First-principles data

mTASK predicts that TiMnCoGa (space group F-43m) (-1.6% biaxial strain in the (001) plane) has a calculated electronic band gap of 0.00 eV.

SevenNet-0 (machine-learned potential) gives Ti₄NiRh (space group P4/mmm, #123) a C44 of 39.18 GPa, a Poisson's ratio νH in the Hill approximation of 0.397, a polycrystalline P-wave velocity of 5.870 km/s, an isotropic aggregate VS of 2.428 km/s and a Debye temperature derived from elastic moduli of 331.2 K.

SevenNet-l3i5 (machine-learned potential) predicts that Ir7Ge (space group Fm-3m) has a VRH shear modulus G of 102.2 GPa, a Hill-averaged Young's modulus of 278.3 GPa, a C11 of 425.0 GPa, a C12 of 291.2 GPa, a C44 of 135.8 GPa and a Poisson's ratio νH in the Hill approximation of 0.362.

DFT (LDA) gives a sheet of tin(IV) sulfide (SnS₂) an ionisation energy of 6.89 eV.

v2-sregTM predicts that ZrTeSe₄ (space group C2/m, #12) ((100) in-plane biaxial strain of +3%, no out-of-plane cell relaxation) has an electron effective mass of 0.16 m0.

hybrid DFT (HSE06) predicts that Ti₆C₃S₂ (space group C2/m, #12) ((100) in-plane biaxial strain of +2%, no out-of-plane cell relaxation) has a calculated electronic band gap of 0.00 eV.

DFT-PBEsol predicts that CaCdOS (space group P63mc) (+1.5% uniaxial strain along [0001]) has a hole effective mass mh* harmonically averaged over directions of 0.491 m0, a ΔE vs. the undeformed cell of 1.022 meV atom⁻¹ and a uniaxial stress (tension positive) of 1.199 GPa.

hybrid DFT (HSE06) gives K₂TaNbO₆ (space group Fm3̄m, #225) a calculated Eg^dir of 3.126 eV.

hybrid DFT (HSE06) gives MgIn₂GeN₄ (space group I4̄2m, #121) a calculated electronic band gap of 2.02 eV.

AM05 predicts that CuNi₂In (space group I4̄m2, #119) (lattice fixed to that of PtNi₂In) has a total magnetic moment per atom of 0.00 μ_B/atom.

SOGGA predicts that In₇N₃P₃As (space group Imm2, #44) has a calculated electronic band gap of 0.00 eV.

MACE-MPA-0 (machine-learned potential) gives Mn₅Co (space group P6̄2m, #189) a C44 of 55.14 GPa, a Poisson's ratio νH in the Hill approximation of 0.314, a polycrystalline P-wave velocity of 5.761 km/s, an isotropic aggregate VS of 3.000 km/s and a Debye temperature derived from elastic moduli of 453.0 K.

SG4 predicts that α-PbO (space group P4/nmm) (+6.75% shear strain between [100] and [001]) (remark: doubtful) has a hole effective mass mh* harmonically averaged over directions of 2.414 m0.

HSEsol gives BiVCl6 (space group R-3) (-1% uniaxial strain along [0001]) a maximum site-projected spin moment of 1.876 Bohr magnetons.

DFT-PBEsol predicts that FeIr₂Al₃ (space group P4/mmm, #123) has a lowest zone-center optical phonon frequency (negative if imaginary) of 100.1 cm⁻¹.

DFT (LDA) predicts that C₅H₃I₂N (space group Fmm2, #42) (+1.5% [100] uniaxial strain, lateral dimensions fixed) has a calculated Eg^dir of 3.466 eV.

vdW-DF gives Sc₃RhCu₂Al₃ (space group P6̄2m, #189) (remark: doubtful: it includes the strain energy of another functional's geometry) a formation energy of -0.60 eV per atom.

DFT (r2SCAN) gives MgInSnPb (space group P4mm, #99) a mean atomic volume of 26.4 A^3/atom.

PBEsol0 gives SrPdTe (space group I4₁md, #109) a calculated electronic band gap of 1.17 eV.

B3LYP predicts that Mg4STe3 (space group R3m) has a calculated Eg^dir of 3.076 eV.

DFT-PBEsol predicts that In5GaAlN7 (space group R3m) (-0.5% uniaxial strain along [0001]) (remark: doubtful) has a hole effective mass mh* harmonically averaged over directions of 0.645 m0.

r2SCAN+SOC predicts that RbRaF₆ (space group Pm3̄, #200) (remark: doubtful: the cells may differ in a second way, such as a distortion that only some of them made, so their differences needn't come from the stated change) has an electronic DOS in a window of about ±0.4 eV centered on the Fermi energy of 0.986 states/eV per atom.

DFT-PBEsol predicts that manganese(II) hexafluorotitanate (MnTiF₆) (space group Fm3̄m, #225) (remark: doubtful) has a hole effective mass mh* harmonically averaged over directions of 1.393 m0.

DFT (LDA) predicts that Cu₂Au₃Ge (space group Cmmm, #65) (lattice fixed to that of Cu₂Au₃Sn) has a calculated electronic band gap of 0.00 eV.